Computed values

Formula, Symmetry, Theory, Remark, Enthalpy of formation [eV atom⁻¹]
Cd₆S₅Se, "P31m, trigonal", r²SCAN, -, -0.82
Sr4BiMoH4, Cmmm, r²SCAN, -, -0.32
TiAlSe, "P4/nmm, tetragonal", GGA-PBEsol, -, -0.68
VMoS₄, "Pm, monoclinic", rVV10, -, -0.96
L10 TaIr, -, RPA@r2SCAN, -, -0.63
Ag₇Al, "Fm3̄m, cubic", r²SCAN, -, -0.02
MgZn₃TeS₂Se, "Amm2, orthorhombic", optB88-vdW, -, -0.85
LaGaSe2, Pmn21, GGA-PBEsol, -, -1.39
Cs₂MoOBr₅, "I4mm, tetragonal", HSE, -, -1.53
Cd₂Be₃S₂Te₃, "R3m, rhombohedral", r²SCAN, -, -0.53
Ta₂Nb₅, "I4/mmm, tetragonal", rMS-RPBEl, -, 0.00
Mg₂SnZnO₄, "Pmm2, orthorhombic", HSE, doubtful: it includes the strain energy of another functional's geometry, -1.81
LiFeO₃, "R3̄, rhombohedral", BEEF-vdW, -, -1.43
YPtSn, "P6₃mc, hexagonal", optB86b-vdW, -, -1.06
Cd₃SnTe₄, "R3̄m, rhombohedral", GGA-PBEsol, -, -0.29
MgCd₂STe₂, "C2, monoclinic", DFT-LDA, doubtful, -0.51
Rh₂CuGa, "Fm3̄m, cubic", rSCAN, doubtful: it includes the strain energy of another functional's geometry, -0.42
ScGa₂AlN₄, "P4̄m2, tetragonal", rSCAN, doubtful: it includes the strain energy of another functional's geometry, -1.12
Nb₃C₂P, "P6₃/mmc, hexagonal", N12, -, -0.82
EuPtAgGe₂, "I4̄m2, tetragonal", HSE, not the ground state, -0.57
In₂Ga₃N₄Sb, "R3m, rhombohedral", r2SCAN+SOC, -, -0.10
Ca3SeC3, P-6m2, WC, -, -0.63
Ag2TeI4, I4/m, WC, doubtful: it includes the strain energy of another functional's geometry, -0.28
InAl₂NAs₂, "P3m1, trigonal", DFT-LDA, -, -0.46